First-principles data

compound & system & method & remark & result \\
\hline
amorphous HfO$_2$ with 6.7 OH/nm² & reaction [C6H6N]* + Hf(OiPr)4 → OiPr* + [C6H6N]Hf(OiPr)3 (Hf(OiPr)4 = tetraisopropoxohafnium) at a full inhibitor layer of aniline (bound by aniline + OH* → C6H6N* + H2O; 4.2 per nm²), 1.19 nm² cell & rev-vdW-DF2//r²SCAN+rVV10 & not checked against measurements; one patch of a glass that a learned potential made & reaction energy from the separated reactants to the adsorbed products -0.20 eV \\
H-terminated 4H-SiC(0001) (one H per surface Si atom) & reaction Ru(PhEt)(Et-chd) → Ru(PhEt)* + Et-chd (Ru(PhEt)(Et-chd) = (1-ethyl-1,4-cyclohexadiene)(ethylbenzene)ruthenium), 0.98 nm² cell & r²SCAN+rVV10 & not checked against measurements; on the hexagonally stacked one of this polytype's two terraces & reaction energy from the separated reactants to the adsorbed products 0.16 eV; ΔE$_{rxn}$ (separated reactants → separated products) 0.65 eV; energy cost of desorbing the volatile by-product 0.48 eV \\
amorphous RuO$_2$ film on Ru(0001) bearing 3.8 OH/nm² (model of the native oxide on Ru) & reaction C4H12NOSi* + H* → C4H13NOSi at a full inhibitor layer of bis(dimethylamino)dimethylsilane (bound by SiMe2(NMe2)2 + H* → SiC4H12N* + C2H7N; 1.9 per nm²), 1.57 nm² cell & RPBE//r²SCAN+rVV10 & r2SCAN+rVV10 missed its lab check on layers' densities and losses; its electronic state is in doubt; one patch of a glass that a learned potential made & ΔE‡ 0.95 eV; energy of reaction to the adsorbed products 0.81 eV; reaction energy including product desorption -0.41 eV; energy cost of desorbing the volatile by-product -1.22 eV \\
amorphous MoO3 with 4.1 OH per nm² (a model of molybdenum's native oxide) & reaction O-H* + Mo(MeCp)(CO)2(NO) → O-Mo(CO)2(NO)* + MeCpH (Mo(MeCp)(CO)2(NO) = dicarbonyl(methylcyclopentadienyl)(nitrosyl)molybdenum), 1.46 nm² cell, gas at 10 Pa & transition-state theory on HSE06-D3(BJ)//r²SCAN+rVV10 & r2SCAN+rVV10 missed its lab check on sticking probabilities; a higher saddle may lie on the way; a lower path may exist; a spin crossing wasn't calculated; a structure isn't fully relaxed; one patch of a glass that a learned potential made; with estimated vibrations & common logarithm of the net per-site reaction rate in s⁻¹ at 150 °C, competition from other reactions ignored -4.8; common logarithm of the net per-site reaction rate in s⁻¹ at 250 °C, competition from other reactions ignored -4.4; common logarithm of the net per-site reaction rate in s⁻¹ at 350 °C, competition from other reactions ignored -4.0; common logarithm of the net per-site reaction rate in s⁻¹ at 450 °C, competition from other reactions ignored -3.8 \\
clean Cu(111) & bis(hexafluoroacetylacetonato)copper adsorbed on a full inhibitor layer of aniline (bound by aniline → C6H6N* + ½ H2; 5.4 per nm²), less one molecule per cell,, 1.48 nm² cell & transition-state theory on optB88-vdW//r²SCAN+rVV10 & not checked against measurements; crowded by its periodic images; with estimated vibrations & k$_B$ T² d ln k$_{des}$/dT for molecular desorption at 250 °C 1.26 eV; common logarithm of k$_{des}$ in s⁻¹ for the molecularly adsorbed species leaving intact at 150 °C 3.8; common logarithm of k$_{des}$ in s⁻¹ for the molecularly adsorbed species leaving intact at 250 °C 6.7; common logarithm of k$_{des}$ in s⁻¹ for the molecularly adsorbed species leaving intact at 350 °C 8.6 \\
hydroxylated m-ZrO$_2$($\bar{1}$11) with 4.5 bridging OH/nm² & reaction O-H* + Ru(EtCp)(NC4H4) → O-Ru(NC4H4)* + EtCpH (Ru(EtCp)(NC4H4) = (ethylcyclopentadienyl)(pyrrolyl)ruthenium), 1.33 nm² cell, gas at 10 Pa & transition-state theory on r²SCAN+rVV10 & this method missed its lab check on sticking probabilities; a higher saddle may lie on the way; an upper limit & common logarithm of the net per-site reaction rate in s⁻¹ at 150 °C, competition from other reactions ignored -12.6; common logarithm of the net per-site reaction rate in s⁻¹ at 250 °C, competition from other reactions ignored -6.7; common logarithm of the net per-site reaction rate in s⁻¹ at 350 °C, competition from other reactions ignored -4.7; common logarithm of the net per-site reaction rate in s⁻¹ at 450 °C, competition from other reactions ignored -3.9 \\
a-Si$_3$N$_4$ with 4.3 F/nm² and 4.3 NH/nm² & reaction RuCp2 → Ru(C5H5)* + C5H5* (opening one of the surface's Si-N bonds; RuCp2 = bis(cyclopentadienyl)ruthenium), 1.16 nm² cell, gas at 10 Pa & transition-state theory on rev-vdW-DF2//r²SCAN+rVV10 & this method missed its lab check on sticking probabilities; a higher saddle may lie on the way; crowded by its periodic images; its edge-sharing tetrahedra may be unusually reactive; one patch of a glass that a learned potential made; the product can fall back, so it assumes a further step that takes 1 s; the saddle covers only part of the step; the slab has a lower form; with estimated vibrations & common logarithm of the net per-site reaction rate in s⁻¹ at 150 °C, competition from other reactions ignored -35.9; common logarithm of the net per-site reaction rate in s⁻¹ at 250 °C, competition from other reactions ignored -31.5; common logarithm of the net per-site reaction rate in s⁻¹ at 350 °C, competition from other reactions ignored -28.4; common logarithm of the net per-site reaction rate in s⁻¹ at 450 °C, competition from other reactions ignored -26.2 \\
clean Mo(110) & reaction Si(OH)(OtBu)3 → Si(OtBu)3* + OH* (Si(OH)(OtBu)3 = tris(tert-butoxy)(hydroxy)silane) at a full inhibitor layer of butanethiol (bound by BuSH → C4H9S* + ½ H2; 5.9 per nm²), less one molecule per cell,, 1.54 nm² cell, gas at 10 Pa & transition-state theory on optB88-vdW//r²SCAN+rVV10 & not checked against measurements; a structure isn't fully relaxed; a surface atom is drawn up, over an unknown barrier; from a constrained structure, not a true saddle; the final products' energy is unknown; with estimated vibrations & common logarithm of the net per-site reaction rate in s⁻¹ at 150 °C, competition from other reactions ignored -80.1; common logarithm of the net per-site reaction rate in s⁻¹ at 250 °C, competition from other reactions ignored -65.5; common logarithm of the net per-site reaction rate in s⁻¹ at 350 °C, competition from other reactions ignored -55.6 \\
amorphous Al$_2$O$_3$ with 7.2 OH/nm² & reaction O-[C6H12BO2]* + MoO2Cl2 → O-MoOCl2(O[C6H12BO2])* at a full inhibitor layer of pinacolborane (bound by HBpin + H* → BC6H12O2* + H2; 2.7 per nm²), less one molecule per cell,, 1.11 nm² cell & ωB97M-V//r²SCAN+rVV10 & not checked against measurements; one patch of a glass that a learned potential made; the slab has a lower form & transition-state energy relative to the separated reactants 0.73 eV; activation barrier from the adsorbed state 2.31 eV; reaction energy from the separated reactants to the adsorbed products -0.30 eV \\
bare NiAl(110) & reaction [C4H9S]* + Ru(EtCp)2 → EtCp* + [C4H9S]Ru(EtCp) (Ru(EtCp)2 = bis(ethylcyclopentadienyl)ruthenium) at a full inhibitor layer of butanethiol (bound by BuSH → C4H9S* + ½ H2; 6.5 per nm²), 0.92 nm² cell & r²SCAN+rVV10 & not checked against measurements; a surface atom is drawn up, over an unknown barrier; an inhibitor lifts off the surface, over an unknown barrier; from a constrained structure, not a true saddle & transition-state energy relative to the separated reactants 4.81 eV \\
methylated amorphous SiO2 (a model of SiOCH), with 2.8 Si-CH3 and 1.4 OH per nm², carrying the product of O-H* + Mo(MeCp)(CO)2(NO) → O-Mo(CO)2(NO)* + MeCpH & reaction Mo(CO)2(NO)* + H2 → MoH(CO)2(NO)* + H* (with that H on an atom that held the fragment), 1.45 nm² cell, gas at 10 Pa & transition-state theory on optB88-vdW//r²SCAN+rVV10 & not checked against measurements; one patch of a glass that a learned potential made; the slab may have a lower form; with estimated vibrations & log10 k$_{fwd}$ (k$_{fwd}$ in s⁻¹, adsorbed reactant) at 250 °C 3.1 \\
clean Rh(111) & full inhibitor layer of (dimethylamino)trimethylsilane (bound by SiMe3(NMe2) → SiC5H14N* + ½ H2), 0.99 nm² cell, 2.0 molecules per nm² & r²SCAN+rVV10 & this method missed its lab check on layers' densities and losses & mean reaction energy per molecule -0.87 eV \\
2×1 reconstruction of the Si$_{0.5}$Ge$_{0.5}$ (100) surface terminated with one hydrogen per dimerized atom & RuO4 adsorbed, 1.22 nm² cell & HSE06-D3(BJ)//r²SCAN+rVV10 & not checked against measurements; a lower, reacted state exists; one random arrangement of the alloy & adsorption energy for molecular (undissociated) adsorption, negative if favourable -0.40 eV \\
clean W(110) & reaction MoCl5 → MoCl4* + Cl* at a full inhibitor layer of (3-aminopropyl)triethoxysilane (bound by APTES → SiC7H18NO2* + C2H5O*; 1.3 per nm²), 1.48 nm² cell, gas at 10 Pa & transition-state theory on optB88-vdW//r²SCAN+rVV10 & not checked against measurements; from a constrained structure, not a true saddle; other bonds change too; the reference layer relaxed to a lower form; with estimated vibrations & decadic logarithm of the reverse reaction rate constant, k in s⁻¹, at 400 °C 10.9 \\
θ-TaN(0001) with 1 ML NH on the next-layer N sites & MoCl5 adsorbed, 0.89 nm² cell & transition-state theory on r²SCAN+rVV10 & not checked against measurements; crowded by its periodic images; includes a change of the surface's moments; the adsorbed molecule is an ion & k$_B$ T² d ln k$_{des}$/dT for molecular desorption at 250 °C 2.04 eV; log10(A$_{des}$ / s⁻¹) for molecular desorption at 250 °C 16.9; common logarithm of k$_{des}$ in s⁻¹ for the molecularly adsorbed species leaving intact at 150 °C -7.4; common logarithm of k$_{des}$ in s⁻¹ for the molecularly adsorbed species leaving intact at 250 °C -2.7; common logarithm of k$_{des}$ in s⁻¹ for the molecularly adsorbed species leaving intact at 350 °C 0.4; common logarithm of k$_{des}$ in s⁻¹ for the molecularly adsorbed species leaving intact at 450 °C 2.6 \\
Si(100)-(2×1):Cl with one Cl per dimer atom & MoCl5 adsorbed, 1.18 nm² cell, gas at 10 Pa & transition-state theory on HSE06-D3(BJ)//r²SCAN+rVV10 & not checked against measurements & lg θ$_{eq}$ for molecular adsorption at 250 °C, with no reactions considered -8.5 \\
clean Ru(0001) & reaction C8H20NSi* + H2O → SiMe2(nBu)(NMe2) + OH* at a full inhibitor layer of butyl(dimethylamino)dimethylsilane (bound by SiMe2(nBu)(NMe2) → SiC8H20N* + ½ H2; 1.9 per nm²), 1.57 nm² cell, gas at 10 Pa & transition-state theory on r²SCAN+rVV10 & this method missed its lab check on layers' densities and losses & 250 °C desorption rate constant of the gaseous product, as log10(k/s⁻¹) 8.3; log10 of the reaction probability per impingement at T = 250 °C -7.4 \\
TiN (100), bare & reaction [C6H6N]* + WCl5 → Cl* + [C6H6N]WCl4 at a full inhibitor layer of aniline (bound by aniline → C6H6N* + ½ H2; 4.5 per nm²), 1.78 nm² cell & rev-vdW-DF2//r²SCAN+rVV10 & not checked against measurements; from a constrained structure, not a true saddle; the top may be a constrained point on the way into the layer & transition-state energy relative to the separated reactants 1.33 eV \\
bare Ir(111) & reaction SiC5H14N* → SiC4H12N* + CH* + H* at a full inhibitor layer of (dimethylamino)trimethylsilane (bound by SiMe3(NMe2) → SiC5H14N* + ½ H2; 1.9 per nm²), 1.59 nm² cell & r²SCAN+rVV10 & - & d$_{TS}$(Si–C) of the bond cleaved in the reaction 1.96 Å; TS imaginary frequency (lower bound) 130 cm^-1; ZPE correction to the barrier -0.05 eV \\
bare Ru(0001) versus hydroxylated monoclinic ZrO2(-111), with 4.5 bridging OH per nm² & initial uptake of tris(acetylacetonato)ruthenium with no inhibitor, precursor at 10 Pa & transition-state theory on rev-vdW-DF2//r²SCAN+rVV10 (no better than guessing on published processes) & this method missed its lab check on sticking probabilities; first steps on ideal surfaces, not a film's selectivity; the limits are for a further step that takes 1 s or no time; this approach missed its lab check on selectivity; uptake on Ru(0001) may be too high; uptake on ZrO2 may be too high & lower limit of the common logarithm of the Ru(0001)-to-ZrO$_2$ uptake-rate ratio at 150 °C 4.9; lower limit of the common logarithm of the Ru(0001)-to-ZrO$_2$ uptake-rate ratio at 250 °C 5.8; lower limit of the common logarithm of the Ru(0001)-to-ZrO$_2$ uptake-rate ratio at 350 °C 6.3; upper limit of log10(R_Ru(0001)/R_ZrO$_2$) for uptake at 150 °C 7.9; upper limit of log10(R_Ru(0001)/R_ZrO$_2$) for uptake at 250 °C 8.0; upper limit of log10(R_Ru(0001)/R_ZrO$_2$) for uptake at 350 °C 8.0 \\
amorphous WO3 with 4.1 OH per nm² (a model of tungsten's native oxide), carrying the product of O-H* + Mo(MeCp)(CO)2(NO) → O-Mo(CO)2(NO)* + MeCpH & reaction Mo(CO)2(NO)* + H2 → Mo(CO)(NO)(H2)* + CO, 1.46 nm² cell & HSE06-D3(BJ)//r²SCAN+rVV10 & not checked against measurements; an approximate top, which may be no true saddle; includes a rearrangement of the surface; one patch of a glass that a learned potential made; the precursor's own reaction is doubtful & activation barrier from the adsorbed state 1.36 eV \\
amorphous InGaZnO4 with 6.9 OH per nm² & reaction Ru(PhEt)(Et-chd) → Ru(PhEt)* + Et-chd (Ru(PhEt)(Et-chd) = (1-ethyl-1,4-cyclohexadiene)(ethylbenzene)ruthenium), 1.16 nm² cell, gas at 10 Pa & transition-state theory on rev-vdW-DF2//r²SCAN+rVV10 & this method missed its lab check on sticking probabilities; a lower path may exist; one patch of a glass that a learned potential made; the saddle may be that of another motion; the slab has a lower form; with estimated vibrations & decadic logarithm of the reverse reaction rate constant, k in s⁻¹, at 250 °C 4.8; log10 of the reaction probability per impingement at T = 250 °C -11.3 \\